DFT results

Crystal & Symmetry & System & Theory & Remark & Result \\
\hline
ZnCd$_2$BeTe$_4$ & R3m & - & PBEsol & - & lowest ω$_{opt}$(Γ) (< 0 if imaginary) 26.60 cm-1 \\
AuBaO$_2$ & P6$_3$/mmc & strained +3.38% in shear between [0001] and [11$\bar{2}$0] & HSE06 & doubtful: the cell isn't fully relaxed & theoretical band gap E$_g$ 0.0 eV \\
Ag5Se & P-62m & - & HSE06 & doubtful: it includes the strain energy of another functional's geometry & formation energy 0.0 eV per atom \\
Ga$_2$PdLaSi & I4mm & - & PET-MAD-S 1.6 (machine-learned potential) & - & second-order elastic constant C$_{44}$ 51.67 GPa; Poisson's ratio (Hill) 0.282; polycrystalline longitudinal elastic wave velocity v$_l$ 4.452 km/s; transverse acoustic velocity v$_T$ in polycrystalline form 2.451 km/s; Debye characteristic temperature from elastic data 303.3 K \\
Sr$_2$Ge & Fm$\bar{3}$m & [111] axis strained uniaxially by -1.5% & SevenNet-0 (machine-learned potential) & - & elastic strain energy 0.365 meV atom⁻¹; σ (uniaxial, tension positive) -0.209 GPa \\
Y$_2$BaSe$_3$ & P$\bar{3}$m1 & - & PBEsol+SOC & - & density of states N(E) averaged over approximately E$_F$ ± 0.2 eV 0.413 states/eV per atom \\
Bi2OSe2 & Cmc21 & - & mBEEF & - & theoretical band gap E$_g$ 1.3 eV \\
Mg2Nb2Se7 & C2/m & - & r2SCAN & - & cell volume per atom 29 Å^3/atom \\
ZrRuAu2 & P4/mmm & - & OFR2 & - & density of states N(E) averaged over approximately E$_F$ ± 0.2 eV 0.178 states/eV per atom; mean Fermi velocity ⟨v$_F$⟩ 3.948 10⁵ m/s \\
GaMgPt$_2$ & P4/mmm & - & LAK & - & cell volume per atom 16 Å^3/atom \\
GaSrAs & P3m1 & - & PBEsol & doubtful & orientationally averaged electronic relative permittivity ε$_r$,∞ 19.25; orientation-averaged phonon thermal conductivity at 300 K 5.527 W/m·K; in-plane (⊥ c) lattice thermal conductivity at 300 K 5.932 W/m·K; lattice thermal conductivity in the c direction at 300 K 4.718 W/m·K; mean phonon thermal conductivity κ$_{ph}$ at 300 K, excluding phonon-isotope scattering 5.546 W/m·K; n$_{avg}$ (long-wavelength limit, mean over directions) 4.388 \\
MnFe2Co3 & P4/mmm & -2.4% biaxial strain in the (110) plane & PBEsol & - & cell volume per atom 11 Å^3/atom \\
SnRhIrTi & I$\bar{4}$m2 & - & optB86b-vdW & - & density of states N(E) averaged over approximately E$_F$ ± 0.4 eV 0.567 states/eV per atom \\
YRuRh2C & P4/mmm & - & PBEsol & without LO-TO splitting & maximum zone-center phonon frequency (no LO-TO splitting) 425 cm-1 \\
MgLuNO & P4/mmm & in the LuFeNO lattice & r2SCAN & without LO-TO splitting & maximum zone-center phonon frequency (no LO-TO splitting) 600 cm-1 \\
AlZn$_2$BaSi & Fmm2 & - & HSE06 & - & cell volume per atom 22 Å^3/atom \\